Calculated properties

Compound & Space group & Case & Functional & Remark & Result \\
\hline
aminated monoclinic HfO$_{2}$(001) with surface densities of 3.8 bridging NH$_{2}$/nm² and 3.8 bridging OH/nm² & - & band of the Mo-Cl stretch of Cl bonded to Mo (mixed with the skeletal bend at Hf bonded to N and six O; one mode per cell) at the reacting site after the step N-H* + MoO2Cl2 → N-MoO2Cl* + HCl, simulation cell of 1.1 nm² & rev-vdW-DF2 & not checked against measurements; the product may have lower forms; less sure, as it couples to atoms that were held & IR intensity per cell from the dynamic dipole normal to the surface 25 km/mol \\
ZrC & Fm$\bar{3}$m & interstitial antimony diffusion & r2SCAN meta-GGA & - & Bader charge on Sb at the saddle point 0.60 e; transition-state antimony magnetic moment 0 Bohr magnetons; relaxation volume at the saddle point 31.5 Å3; shortest Sb-C interatomic distance at the saddle point 2.01 angstrom; shortest Sb-Zr interatomic distance at the saddle point 2.39 angstrom \\
amorphous In-Zn-O with In:Zn = 1:2 & - & O atom (of a hydroxyl; neighbours In at 2.22 Å (which has 6 O), In at 2.26 Å (6 O), Zn at 2.29 Å (5 O); H at 0.973 Å; 0.97 Å from the defect) at interstitial H (charge +1; as a hydroxyl; nearest metals Zn at 2.3 Å, Zn at 2.5 Å, In at 2.7 Å, In at 2.7 Å and In at 2.7 Å) & r2SCAN with half a core hole & such values missed their lab check; a learned potential made the glass & O K-edge XANES onset shift (same atom, with defect minus without) 1.96 eV; O K-edge absorption centroid shift relative to the same atom without the defect 1.30 eV \\
the reaction Ru(CH2CHCHCH2)(CO)3(g) + 0.6136 chd(g) → Ru(s) + 21/22 C6H6(g) + 19/22 CH2CHCHCH2(g) + 3/2 CO2(g) & - & chd: 1,3-cyclohexadiene & CCSD(T) with measured sublimation enthalpies & - & reaction enthalpy at 298 K -0.78 eV \\
amorphous Ga$_{2}$O$_{3}$ (a-Ga$_{2}$O$_{3}$) & - & O atom (bonded to 3 Ga at 1.84 to 1.98 Å) (the lower in coupling of 2 such), defect-free, melt-quenched sample 5 & r2SCAN with semicore states & such values missed their lab check; a learned potential made the glass & C_Q(¹⁷O) 4.79 MHz \\
hydroxylated (0001)-oriented α-Al$_{2}$O$_{3}$ slab with 5.1 singly coordinated and 5.1 bridging OH groups per nm² & - & surface O atom (bonded to H and Al, and to Hf of the adsorbate; level with the adsorbate-free surface's top heavy atom; one of 2 alike) beside intact adsorbed HfCl4, adsorption density 0.73 nm⁻² & HSE06 ΔSCF on r2SCAN+rVV10 geometries & its lab check passed, but had no case like this; a bond of the surface opens & E$_{B}$(O 1s) (adsorbate-free surface E$_{vac}$ = 0, calibrated to one experimental line) 538.49 eV; O 1s core-level shift with respect to the substrate line 2.00 eV \\
Ga3AlP4 & P-43m & As on Al's site, an ordered alloy & DD-RSH-CAM & - & (2+/+) double donor level above the valence band 1.05 eV; (2+/+) double donor level below the conduction band 1.32 eV; (+/0) donor level above the valence band 1.45 eV; (+/0) donor level below the conduction band 0.92 eV \\
cubic Y$_{2}$O$_{3}$ & - & nitrogen-for-oxygen substitution, total magnetization (μB): 0 for q = +1, 1 for q = 0 & HISS & one charge is never the lowest (negative U); the spin is unsure & ΔQ in the one-dimensional configuration coordinate diagram (+1/0) 5.64 amu^½ Å; ΔR$_{max}$ between charge states +1 and 0 0.83 angstrom \\
amorphous Ga-Zn-O with Ga:Zn = 2:1 & - & O atom (bonded to 2 Ga and 1 Zn; 3.53 Å from the defect) at an O vacancy holding one H (charge +1; as H on metal; the missing O was bonded to 2 Ga and 1 Zn; nearest metals Ga at 2.1 Å, Zn at 2.4 Å, Ga at 2.5 Å, Ga at 2.6 Å and Zn at 3.2 Å) & r2SCAN meta-GGA & such values missed their lab check; a learned potential made the glass & C_Q(¹⁷O) 6.58 MHz; η$_{Q}$ 0.48 \\
Ir$_{3}$Li & Imm2 & (111) surface orientation, in-plane transport direction orthogonal to [10$\bar{1}$], no grain boundaries, purely diffuse surface scattering & r2SCAN + a Boltzmann size-effect model & not checked against measurements; its bulk resistivity comes from a calculation that missed its lab check & ρ$_{film}$ (5 nm, 295 K) 33.4 μΩ-cm; ρ$_{film}$ (10 nm, 295 K) 27.7 μΩ-cm; ρ$_{film}$ (20 nm, 295 K) 24.7 μΩ-cm \\
the reaction Cu(hfac)(cod)* → Cu(cyclo[CH2CH2CHCHCH2CHCHCH])(hfac)* + H* on Al-terminated θ-CuAl2(001) precovered with 1.6 hfac per nm² & - & 1.83 nm² cell, cod: 1,5-cyclooctadiene, hfac: hexafluoroacetylacetonate & RPBE//rev-vdW-DF2 & the surface itself rearranges; the layer rearranges into a higher form than its reference, and a lower one may exist; an adsorbed state may be short-lived; it may split as it lands; the barrier may be far too high, as the path may not begin at the reactant's lowest pose; the barrier may be too low, as DFT didn't follow the whole path; the reactant is unbound in this method, so this means little & activation energy from the adsorbed reactant 1.62 eV \\
interstitial B at the coincidence interface of Al3Sc(111) with Si-terminated 3C-SiC(111) & - & 1 solute per 1.16 nm², 4:13 surface unit cell match, twist angle 13.9°, SiC strain 4.1% and 4.1% & r2SCAN meta-GGA & this method missed its lab check; an idealized interface, with no sites tried inside the SiC; the conductor would break within itself first; includes a transfer of charge that parted faces wouldn't have & solute-induced change in the work of separation per solute atom in the Rice-Wang model, solute on the SiC side after fracture (negative = embrittling) -0.92 eV; ΔW$_{sep}$/A, solute on the SiC fracture surface -0.13 J/m2 \\
amorphous In-Zn-O with In:Zn = 1:5 & - & Zn atom (bonded to 4 O; 3.78 Å from the defect) at interstitial H (charge -1; as a hydroxyl; nearest metals Zn at 2.3 Å, Zn at 2.5 Å, Zn at 2.5 Å, Zn at 2.5 Å and In at 2.8 Å) & r2SCAN meta-GGA & such values missed their lab check; a learned potential made the glass; it may ionize in a larger cell; metals trap two of the electrons, and in HSE06 such forms are almost never as stable as charge +1; includes a lasting rearrangement of the glass & ⁶⁷Zn quadrupolar coupling constant C_Q 11.6 MHz; η$_{Q}$ 0.55 \\
cleavage of the Si–N bond of the silicon nitride cluster model Si(OH)$_{3}$-NHSi(NH$_{2}$)$_{3}$ by H$_{3}$PO$_{4}$ in aqueous solution & - & 3 extra explicit H2O, [etchant] = 1 M, associative alternative to the lowest pathway found & PBE0-D3(BJ)/SMD//B3LYP-D4 & this method missed its lab check; ωB97M-V's Si-N barriers are far below those from measured etch rates & free energy of activation ΔG$_{act}$ (25 °C, max. rise from reactants or any prior minimum) 57.7 kJ/mol \\
SiO$_{2}$/Si(001) & - & Si dangling bond (backed by three Si, a centre of the Pb family) with added H near the interface, distance from interface 1 into the Si: 1.0 Å & HISS & one site in one model; a lower structure may be missing; the same calculation in HSE06 missed its lab check & binding energy E$_{b}$ referenced to an isolated H atom, positive for a bound state, with the defect charge unchanged at 0 3.54 eV; H binding energy with respect to the isolated atom, Fermi energy at the valence-band edge of Si (positive if binding is favourable) 3.54 eV; BE relative to gas-phase atomic H (E$_{F}$ = (E$_{C}$ + E$_{V}$)/2 of Si, positive = favorable binding) 3.54 eV; binding energy relative to an isolated H atom with the Fermi level at the Si conduction band minimum (positive = bound) 3.23 eV \\
SiH$_{4}$* + Cl* → SiH$_{3}$* + HCl* over Mo(321) at an Cl precoverage of 7.2 per nm² & - & A = 1.11 nm² & harmonic transition-state theory on r2SCAN+rVV10//rev-vdW-DF2 & the same calculation in rev-vdW-DF2 missed its lab check on clean surfaces' barriers; an adsorbed state may be short-lived; it may split as it lands; the barrier may be far too high, as the path may not begin at the reactant's lowest pose; the layer rearranges into a higher form than its reference, and a lower one may exist; the path's real top is probably higher; a lower path, on which other bonds change too, may exist; only an estimate, as no saddle converged & log10(k$_{f}$/s⁻¹) at 200 °C, per site at unit coverages -21.1; log10(k$_{f}$/s⁻¹) at 300 °C, per site at unit coverages -15.2; log10(k$_{f}$/s⁻¹) at 400 °C, per site at unit coverages -11.0 \\
Si & Fd$\bar{3}$m & O substituting for Si at the 90° Shockley partial, Burgers vector 1/6⟨112⟩, line along ⟨110⟩, glide plane (111), core structure: glide set, with the single-period reconstruction, one defect per 15.4 Å of line & HSE06 on r2SCAN geometries & the same calculation in r2SCAN missed its lab check & binding energy to the dislocation in charge state 0 (positive = attractive) 2.66 eV \\
wurtzite GaN & P6$_{3}$mc & arsenic-boron pair (As$_{\mathrm{N}}$–B$_{\mathrm{Ga}}$), total magnetization (μB): 1 for q = +1, 0 for q = 0 & r2SCAN meta-GGA & from an extrapolated curve; such values missed their lab check & energy released on relaxing charge state +1 from the equilibrium geometry of charge state 0 to its own 0.38 eV; Huang–Rhys factor for lattice relaxation after the charge-state change 0 → +1, evaluated in charge state +1 7.0 \\
4H-SiC & P63mc & Ga on Si's site next to O on C's site, 4H polytype, charge -1, on the C site with 4 Si at 1.89 Å and the Si site with 4 C at 1.89 to 1.90 Å & r2SCAN meta-GGA & such values missed their lab check & defect-induced change in the 2p binding energy of one silicon atom 4.1 Å from the center of the defect (initial-state model, relative to the perfect crystal) -0.48 eV \\
diffusion of the pair of substitutional Al and a vacancy on Ta sites along the (11-22) twin boundary in WC-type TaN & - & - & r2SCAN meta-GGA & not checked against measurements; not relaxed in its magnetic state & energy change on moving the defect from bulk TaN to the boundary (negative if energetically favourable) -2.91 eV \\
the gas-phase dissociative ionization e⁻ + Si(iBu)F3 → SiF3 + iBu⁺ (rearranged) + 2 e⁻ & - & - & CCSD(T)//ωB97X-D3(BJ) & not checked against measurements & thermochemical reaction threshold ΔE(0 K) 10.83 eV \\
Ti$_{3}$SiC$_{2}$ & P6$_{3}$/mmc & antimony-for-carbon substitution & optB86b-vdW on r2SCAN geometries & not checked against measurements & defect formation energy of dissolved Sb, carbon chemical potential from diamond, Sb from its bulk 6.62 eV \\
hydroxylated hexagonal La$_{2}$O$_{3}$(0001) with a surface OH concentration of 10.0 × 10¹⁴ cm⁻² & - & C atom (in C4H10AlO; bonded to 3 H and Al) of the adsorbed product of the step O-H* + AlMe2(OiPr) → O-AlMe(OiPr)* + CH4, adsorption density 0.83 nm⁻² & HSE06 ΔSCF on r2SCAN+rVV10 geometries & its lab check passed, but had no case like this; one of several forms of this termination; the surface is metastable, as it has a lower form; the product may have lower forms; a little less sure, as it converged slowly & E$_{B}$(C 1s) (adsorbate-free surface E$_{vac}$ = 0, calibrated to one experimental line) 287.70 eV \\
reaction ScCp3* → ScCp2* + (Cp)* on Al/Sc-terminated Al3Sc(111) precovered with 2.5 CH3CH(CH2)CH3 per nm² & - & A = 2.03 nm² & r2SCAN+rVV10//rev-vdW-DF2 & the same calculation in rev-vdW-DF2 missed its lab check on clean surfaces' barriers; the barrier may be too high, as the path starts above the reactants' lowest state; any barrier to entering the layer is left out; only an estimate, as no saddle converged & apparent activation energy relative to the gas-phase reactant -0.84 eV \\
cubic In$_{2}$O$_{3}$ & - & aluminum-molybdenum pair (Al$_{\mathrm{In}}$–Mo$_{\mathrm{In}}$), charge +2, spin 1/2, on the In site with 6 O at a mean 2.18 Å and the In site with 6 O at a mean 2.19 Å, about C1 symmetry, nucleus: O with 1 Mo at 1.94 Å and 3 In at 2.23 to 2.35 Å, 1.94 Å from the atom with the most spin & r2SCAN on HSE06 geometries & in a test radical the isotropic part was over 25% off the all-electron value & ¹⁷O hyperfine coupling (A$_{xx}$ + A$_{yy}$ + A$_{zz}$)/3 -7.90 MHz; ¹⁷O anisotropic hfi parameter (A∥ − a)/2 -7.81 MHz \\
reaction Al(Me-amd)(CH3)* → Al(Me-amd)* + CH3* on Al-terminated NiAl(100) & - & Me-amd: N,N'-dimethylacetamidinate & r2SCAN+rVV10//rev-vdW-DF2 & this method puts whole depositions too far uphill & reaction energy for separately adsorbed reactants and products -0.02 eV \\
silyl-transfer reaction ReCl$_{5}$ + SiH$_{4}$ → Re(SiH$_{3}$)Cl$_{4}$ + HCl in the gas phase & - & - & transition-state theory with Eckart tunneling on PW6B95-D3(BJ)//ωB97X-D3(BJ) & not checked against measurements; strong spin-orbit coupling is left out & common logarithm of the high-pressure limiting rate coefficient in cm³ molecule⁻¹ s⁻¹ at 100 °C -25.8; common logarithm of the high-pressure limiting rate coefficient in cm³ molecule⁻¹ s⁻¹ at 200 °C -23.0; common logarithm of the high-pressure limiting rate coefficient in cm³ molecule⁻¹ s⁻¹ at 300 °C -21.1; common logarithm of the high-pressure limiting rate coefficient in cm³ molecule⁻¹ s⁻¹ at 400 °C -19.8 \\
CHCCHCHO* → CCHCHO* + CH* on Pt(111) & - & - & harmonic transition-state theory on RPBE//rev-vdW-DF2 & the saddle has no imaginary mode on a rigid slab & log10 of the forward rate constant in s⁻¹ at 200 °C 2.2; log10 of the forward rate constant in s⁻¹ at 300 °C 4.1; log10 of the forward rate constant in s⁻¹ at 400 °C 5.4; log10 of the reverse rate constant in s⁻¹ at 300 °C, per site at unit coverages -2.5 \\
aqueous-phase scission of the tungsten–oxygen bond in WO$_{2}$(OH)-OWO$_{2}$OH (a molecular model for WO$_{3}$) by HF & - & 2 additional explicit waters, etchant concentration 1 mol/L, via initial coordination of the entering group to the metal & r2SCAN-D4/SMD//B3LYP-D4 & this method missed its lab check; no saddle was found, so a constrained structure stands in for it; includes the metal's uptake of water; the metal may hold too few waters; forms with a further bridge, which can be much lower, were left out & ΔG‡ for W-O bond cleavage via TS3 measured from the separated reactants at 25 °C -1.1 kJ/mol \\
Ge-I & - & substitutional ruthenium impurity, spin-1/2 defect with charge -1, symmetry close to C3v, in the experimental host lattice & r2SCAN on HSE06 geometries & sensitive to the k-mesh & sum of Ge atomic spin populations 0.65 electrons; sum of Ru atomic spin populations 0.35 electrons \\
first transition state for Hf–O bond cleavage in HfF$_{3}$-OHf(OH)$_{3}$ (HfO$_{2}$ cluster model) by HF in water & - & 3 further explicit waters, etchant at 1 mol/L, a path on which the metal first binds the new group; at this point: Hf-F forms and H transfer & ωB97M-V/SMD//B3LYP-D4 & - & bond order (Wiberg) of the Hf–O linkage to the departing fragment 0.48; IAO atomic charge at the Hf centre 1.95 e; partial charge on the leaving oxygen from intrinsic atomic orbital analysis -0.81 e; Wiberg bond order (WBO) of the forming hafnium–fluorine bond 0.04 \\
F at the bcc W Σ13 (510)[001] symmetric tilt boundary & - & Γ = 1/0.77 atoms/nm² & RPBE & the same calculation in r2SCAN missed its lab check & min E$_{seg}$ vs. substitutional solute in bulk W (E$_{seg}$ < 0: segregation favored) -3.36 eV \\